Relaxed structures from a DFT study of Ta at the coincidence interface of Ir(111) with N-terminated TiN(111)

They can include metastable forms and reference structures, such as a clean host or a free molecule. Learned potentials proposed many of the starting structures, and made any amorphous part.

A slab (Ir92N52TaTi39), relaxed in r2SCAN with the first 42 atoms held:
184
Lattice="10.8748 0 0 -5.4374 9.4178 0 0 0 32.82" pbc="T T F"
Ti 7.55 0.943 12.436
Ti 2.505 2.425 12.401
Ti 5.468 3.04 12.425
Ti 3.389 5.272 12.439
Ti 1.255 7.512 12.445
Ti 4.16 8.182 12.442
Ti -3.866 8.955 12.449
Ti 4.538 0.226 12.466
Ti -0.409 1.743 12.467
Ti 8.428 3.881 12.514
Ti 0.479 4.67 12.451
Ti 6.262 5.952 12.511
Ti -1.74 6.808 12.533
N 2.851 0.74 13.329
N 0.884 2.955 13.33
N 3.794 3.553 13.324
N 10.812 0.065 13.394
N 5.825 1.366 13.387
N 6.695 4.219 13.409
N -1.159 5.136 13.415
N 1.765 5.807 13.392
N 4.616 6.474 13.442
N -3.465 7.292 13.416
N -0.461 7.974 13.44
N 8.801 2.199 13.454
N 2.506 8.688 13.609
Ir -0.15 0.739 15.307
Ir 2.589 0.84 15.314
Ir 7.947 0.832 15.347
Ir 5.299 0.951 15.302
Ir -1.645 3.09 15.284
Ir 1.109 3.146 15.314
Ir 3.842 3.274 15.309
Ir 6.533 3.368 15.304
Ir -0.319 5.431 15.304
Ir 2.393 5.567 15.305
Ir 5.172 5.687 15.282
Ir -4.112 7.881 15.308
Ir -1.414 7.909 15.284
Ir 1.184 7.924 15.351
Ir 3.858 7.929 15.352
Ir -2.922 5.562 15.462
N 2.924 0.715 6.504
N 5.857 1.442 6.509
N 8.78 2.174 6.516
N 0.831 2.898 6.504
N 3.767 3.619 6.501
N 6.696 4.344 6.516
N -1.258 5.071 6.519
N 1.671 5.795 6.51
N 4.605 6.517 6.514
N -3.348 7.238 6.519
N -0.422 7.961 6.517
N 2.508 8.69 6.512
N 5.434 9.413 6.512
Ti 1.253 1.207 7.239
Ti 4.18 1.926 7.235
Ti 2.092 4.101 7.236
Ti 5.021 4.828 7.249
Ti 2.931 7 7.25
Ti 9.198 0.483 7.252
Ti 7.103 2.653 7.256
Ti -0.842 3.379 7.256
Ti -2.929 5.551 7.268
Ti 0.001 6.269 7.261
Ti 5.859 7.729 7.259
Ti -2.092 8.445 7.256
Ti 0.834 9.167 7.252
N 4.594 0.233 8.787
N 7.529 0.962 8.792
N -0.42 1.693 8.787
N 2.508 2.41 8.778
N 5.444 3.137 8.788
N 8.366 3.868 8.808
N 0.41 4.591 8.793
N 3.35 5.306 8.783
N 6.28 6.03 8.807
N -1.682 6.755 8.812
N 1.251 7.483 8.793
N 4.181 8.206 8.792
N -3.767 8.923 8.794
Ti 10.839 0.026 9.909
Ti 2.919 0.706 9.874
Ti 5.849 1.399 9.902
Ti 8.75 2.166 9.926
Ti 0.819 2.911 9.877
Ti 3.781 3.62 9.864
Ti 6.695 4.334 9.919
Ti -1.253 5.076 9.927
Ti 1.712 5.805 9.905
Ti 4.616 6.544 9.922
Ti -3.357 7.244 9.927
Ti -0.401 7.939 9.931
Ti 2.511 8.685 9.914
N 9.194 0.479 11.139
N 1.239 1.211 11.084
N 4.182 1.914 11.078
N 7.115 2.634 11.124
N -0.84 3.385 11.118
N 2.102 4.108 11.08
N 5.027 4.821 11.108
N 0.012 6.287 11.13
N 2.931 7.006 11.136
N 5.836 7.729 11.127
N -2.101 8.446 11.119
N 0.84 9.166 11.138
N -2.929 5.551 11.16
Ir 1.196 0.068 17.501
Ir 3.901 0.081 17.517
Ir 6.59 0.082 17.526
Ir 9.328 0.065 17.527
Ir -0.203 2.394 17.504
Ir 2.518 2.42 17.496
Ir 7.921 2.41 17.499
Ir 5.213 2.455 17.502
Ir 1.137 4.745 17.503
Ir 3.849 4.791 17.506
Ir 6.553 4.807 17.537
Ir -0.174 7.115 17.513
Ir 2.508 7.117 17.53
Ir -2.877 7.151 17.545
Ir 5.238 7.162 17.5
Ir -1.57 4.732 17.557
Ir 1.159 1.634 19.726
Ir 6.591 1.641 19.715
Ir 9.31 1.631 19.72
Ir -0.206 3.986 19.729
Ir 2.517 3.984 19.735
Ir 5.233 3.996 19.74
Ir 7.949 3.989 19.732
Ir -1.567 6.344 19.747
Ir 1.161 6.338 19.733
Ir 3.871 6.35 19.732
Ir 6.586 6.347 19.731
Ir -2.922 8.696 19.743
Ir -0.189 8.709 19.74
Ir 2.519 8.698 19.72
Ir 5.239 8.7 19.715
Ir 3.875 1.645 19.754
Ir 1.149 3.211 21.928
Ir 6.598 3.217 21.923
Ir -1.565 7.897 21.948
Ir 5.241 0.848 21.966
Ir -0.204 0.855 21.959
Ir 2.513 0.862 21.973
Ir 7.955 0.852 21.959
Ir -1.567 3.203 21.955
Ir 3.877 3.195 21.986
Ir -2.926 5.561 21.964
Ir -0.198 5.551 21.959
Ir 2.517 5.56 21.971
Ir 5.235 5.557 21.973
Ir -4.275 7.926 21.951
Ir 1.161 7.92 21.962
Ir 3.878 7.906 21.954
Ir 1.166 4.772 24.139
Ir -2.924 7.143 24.137
Ir -0.204 7.146 24.125
Ir 1.14 0.074 24.174
Ir 3.89 0.1 24.207
Ir 6.608 0.071 24.176
Ir 9.316 0.071 24.187
Ir -0.228 2.416 24.175
Ir 2.557 2.428 24.212
Ir 7.952 2.429 24.152
Ir 5.237 2.452 24.23
Ir -1.579 4.769 24.153
Ir 3.877 4.777 24.216
Ir 6.541 4.76 24.19
Ir 2.54 7.101 24.184
Ir 5.21 7.088 24.183
Ir 1.151 1.601 26.315
Ir 6.715 1.636 26.308
Ta 3.922 1.661 26.342
Ir -0.257 4.022 26.299
Ir 2.345 3.958 26.32
Ir 7.926 3.951 26.29
Ir 1.107 6.345 26.309
Ir -1.555 6.388 26.32
Ir 6.699 6.369 26.282
Ir -2.924 8.71 26.345
Ir -0.171 8.705 26.344
Ir 2.567 8.662 26.301
Ir 5.205 8.669 26.299

A slab (Ir92N52Ti39), relaxed in r2SCAN with the first 42 atoms held:
183
Lattice="10.8748 0 0 -5.4374 9.4178 0 0 0 32.82" pbc="T T F"
Ti 7.55 0.943 12.436
Ti 2.505 2.425 12.401
Ti 5.468 3.04 12.425
Ti 3.389 5.272 12.439
Ti 1.255 7.512 12.445
Ti 4.16 8.182 12.442
Ti -3.866 8.955 12.449
Ti 4.538 0.226 12.466
Ti -0.409 1.743 12.467
Ti 8.428 3.881 12.514
Ti 0.479 4.67 12.451
Ti 6.262 5.952 12.511
Ti -1.74 6.808 12.533
N 2.852 0.74 13.329
N 0.884 2.955 13.33
N 3.794 3.553 13.323
N 10.813 0.065 13.393
N 5.825 1.366 13.387
N 6.695 4.219 13.409
N -1.159 5.136 13.415
N 1.765 5.807 13.392
N 4.616 6.474 13.441
N -3.465 7.292 13.416
N -0.461 7.974 13.44
N 8.801 2.199 13.454
N 2.506 8.688 13.609
Ir -0.15 0.739 15.307
Ir 2.589 0.84 15.314
Ir 7.947 0.832 15.347
Ir 5.299 0.952 15.302
Ir -1.645 3.09 15.284
Ir 1.109 3.146 15.314
Ir 3.842 3.274 15.309
Ir 6.533 3.367 15.304
Ir -0.319 5.431 15.304
Ir 2.393 5.567 15.305
Ir 5.172 5.687 15.282
Ir -4.112 7.881 15.309
Ir -1.415 7.909 15.284
Ir 1.184 7.924 15.351
Ir 3.858 7.929 15.352
Ir -2.922 5.562 15.463
N 2.926 0.715 6.504
N 5.858 1.442 6.51
N 8.782 2.173 6.516
N 0.833 2.898 6.505
N 3.769 3.619 6.501
N 6.697 4.344 6.517
N -1.257 5.071 6.519
N 1.673 5.795 6.511
N 4.606 6.517 6.515
N -3.346 7.237 6.52
N -0.421 7.96 6.518
N 2.51 8.69 6.512
N 5.436 9.413 6.512
Ti 1.255 1.207 7.239
Ti 4.181 1.926 7.234
Ti 2.094 4.101 7.236
Ti 5.022 4.828 7.25
Ti 9.199 0.482 7.252
Ti 7.105 2.654 7.256
Ti -0.84 3.379 7.256
Ti -2.927 5.551 7.268
Ti 0.002 6.269 7.261
Ti 2.932 7 7.25
Ti 5.86 7.729 7.259
Ti -2.09 8.445 7.256
Ti 0.836 9.168 7.251
N 4.595 0.233 8.787
N 7.53 0.962 8.793
N -0.419 1.693 8.787
N 2.508 2.411 8.778
N 5.444 3.137 8.788
N 8.367 3.868 8.808
N 0.411 4.591 8.793
N 3.351 5.306 8.783
N 6.281 6.03 8.807
N -1.681 6.755 8.812
N 1.253 7.483 8.794
N 4.182 8.206 8.792
N -3.766 8.924 8.794
Ti 10.839 0.026 9.909
Ti 2.919 0.705 9.874
Ti 5.849 1.398 9.902
Ti 8.75 2.166 9.926
Ti 0.82 2.911 9.877
Ti 3.783 3.62 9.864
Ti 6.696 4.333 9.919
Ti -1.252 5.076 9.927
Ti 1.713 5.805 9.905
Ti 4.618 6.544 9.922
Ti -3.356 7.244 9.926
Ti -0.401 7.938 9.931
Ti 2.512 8.685 9.914
N 9.194 0.479 11.139
N 1.24 1.211 11.084
N 4.182 1.914 11.078
N 7.115 2.635 11.124
N -0.839 3.385 11.119
N 2.102 4.108 11.08
N 5.027 4.822 11.108
N 0.013 6.287 11.129
N 2.932 7.006 11.136
N 5.837 7.729 11.127
N -2.101 8.445 11.119
N 0.84 9.166 11.138
N -2.929 5.551 11.159
Ir 1.193 0.068 17.501
Ir 3.899 0.08 17.515
Ir 6.588 0.081 17.526
Ir 9.325 0.065 17.524
Ir -0.206 2.394 17.506
Ir 2.516 2.421 17.493
Ir 7.92 2.41 17.5
Ir 5.212 2.455 17.499
Ir 1.134 4.746 17.506
Ir 3.846 4.79 17.506
Ir 6.552 4.808 17.541
Ir -0.177 7.111 17.515
Ir 2.506 7.117 17.531
Ir -2.88 7.15 17.549
Ir 5.235 7.162 17.5
Ir -1.571 4.731 17.554
Ir 1.156 1.636 19.722
Ir 3.872 1.645 19.749
Ir 6.586 1.642 19.711
Ir 9.307 1.634 19.72
Ir -0.204 3.986 19.734
Ir 2.513 3.981 19.736
Ir 5.232 3.994 19.736
Ir 7.938 3.986 19.742
Ir 1.154 6.336 19.734
Ir 3.866 6.346 19.733
Ir 6.58 6.345 19.734
Ir -2.925 8.698 19.741
Ir -0.194 8.71 19.739
Ir 2.516 8.698 19.718
Ir 5.234 8.7 19.713
Ir -1.576 6.351 19.754
Ir 7.953 0.85 21.945
Ir -0.209 0.853 21.946
Ir 1.154 3.204 21.948
Ir 6.581 3.209 21.949
Ir -4.284 7.924 21.946
Ir 3.871 7.901 21.947
Ir 5.235 0.85 21.965
Ir 2.511 0.864 21.963
Ir -1.57 3.204 21.952
Ir 3.868 3.195 21.984
Ir -2.939 5.564 21.97
Ir -0.203 5.557 21.974
Ir 2.508 5.559 21.963
Ir 5.226 5.556 21.973
Ir -1.57 7.912 21.97
Ir 1.157 7.917 21.956
Ir 9.317 0.052 24.148
Ir -1.588 4.772 24.13
Ir 1.163 4.76 24.134
Ir -2.936 7.142 24.127
Ir -0.208 7.153 24.127
Ir 1.152 0.096 24.161
Ir 3.882 0.112 24.206
Ir 6.589 0.09 24.167
Ir -0.247 2.405 24.176
Ir 2.574 2.406 24.23
Ir 5.235 2.423 24.199
Ir 7.963 2.421 24.151
Ir 3.868 4.747 24.207
Ir 6.526 4.754 24.206
Ir 2.541 7.094 24.183
Ir 5.195 7.082 24.182
Ir 1.123 1.639 26.268
Ir 6.865 1.612 26.277
Ir -0.303 4.026 26.294
Ir 2.277 3.965 26.293
Ir 7.928 3.952 26.287
Ir 1.075 6.338 26.298
Ir -1.566 6.4 26.313
Ir 6.711 6.391 26.279
Ir -2.969 8.702 26.302
Ir -0.154 8.682 26.293
Ir 2.578 8.683 26.282
Ir 5.182 8.671 26.28
